Calculated properties

wurtzite GaN in P63mc, Fe on Ga's site next to interstitial N, charge -1, Cs symmetry by HSE06 at r²SCAN's lattice => N-N bond distance at the defect site 1.383 Å
Ru(0001) (clean surface), MoO2Br2 adsorbed, 1.01 nm² cell, gas at 10 Pa by transition-state theory on optB88-vdW//r²SCAN+rVV10 (remark: not checked against measurements; the adsorbed molecule has a nearly broken bond) => log10 θ$_{mol}$,eq (fractional, non-reactive) at 250 °C 0.0
amorphous In-Ga-Zn oxide (In:Ga:Zn = 10:1:1), O atom (neighbours In at 2.14 Å (which has 6 O), In at 2.17 Å (6 O), In at 2.20 Å (6 O)), defect-free, quenched sample 1, 1 eV broadening, energy scale calibrated to ZnO's measured peak by r²SCAN with a full core hole (remark: such values missed their lab check; a learned potential made the glass) => onset energy of the oxygen K-edge NEXAFS spectrum at the 0.25 Mb level 531.53 eV, center of gravity of the O K-edge absorption from 528 to 548 eV 537.88 eV, X-ray absorption peak energy E$_p$ (O K edge, 1st of 3 peaks) 533.2 eV, hν at the 2nd of 3 O K-edge absorption maxima 537.5 eV, energy position of peak 3 of 3 in the O K-edge absorption spectrum 546.0 eV
pristine monoclinic HfO$_2$(-111), ligand transfer O* + SF4 → O-SF3* + F*, which hands F to a top Hf atom (originally bonded to 6 O), 1.31 nm² cell by r²SCAN+rVV10 => zero-point correction to ΔE$_r$, infinitely separated reactants to product 0.02 eV
D024 Pt$_3$Ti, r2SCAN structure by r²SCAN + Boltzmann transport with a constant mean free path (remark: not checked against measurements) => transverse orbital magnetoresistance ratio averaged over three axes for field times mean free path of 100 T nm 3.3 %, transverse orbital magnetoresistance ratio averaged over three axes for field times mean free path of 1000 T nm 100 %, longitudinal orbital MR ratio [ρ(B) − ρ(0)]/ρ(0) at Bℓ = 100 T nm, three-axis mean 0.62 %, longitudinal orbital MR ratio [ρ(B) − ρ(0)]/ρ(0) at Bℓ = 1000 T nm, three-axis mean 9.1 %
gas-phase ion-pair formation e⁻ + Hf(iPr)Cl3 → Hf(iPr)Cl2⁺ (rearranged) + Cl⁻ + e⁻ by ωB97M-V//ωB97X-D3(BJ) (remark: not checked against measurements) => thermodynamic threshold energy at 0 K 8.43 eV
Cu5 adsorbed on NH$_2$-terminated α-cristobalite SiO$_2$(101) with 4.9 groups per nm², lowest form found, unreacted with the surface by GGA-PBEsol (remark: the same calculation in r2SCAN+rVV10 missed its lab check; may include a change of the surface itself; the surface is metastable, as it has a lower form) => island binding energy per atom with respect to well-separated adatoms (> 0 if bound) 1.33 eV, energy to remove one atom from the cluster as an isolated adatom 1.59 eV, ΔE per atom relative to bulk metal 1.69 eV, binding energy per atom relative to free atoms (positive = bound) 2.38 eV, fragmentation energy, N → 3 + 2 atoms, both fragments adsorbed 1.54 eV
native copper oxide modeled as Cu$_2$O(100) with 5.6 bridging OH nm⁻², reaction HfCl4 → HfCl3* + Cl* at a full inhibitor layer of butanethiol (bound by BuSH + OH* → C4H9S* + H2O; 5.6 per nm²), less one molecule per cell,, 1.43 nm² cell by optB88-vdW//r²SCAN+rVV10 (remark: not checked against measurements; a product has no bond to the surface, and might desorb; a surface atom is drawn up, over an unknown barrier) => reaction energy from the separated reactants to the adsorbed products -1.24 eV